Calculated properties

Within DFT (PBEsol), AuI2Rb3 (#71) is found to have a static dielectric constant of 5.9. Within DFT (PBEsol), Cu2NaTe2Tl (#164) (remark: doubtful) is found to have a static dielectric constant of 19.5.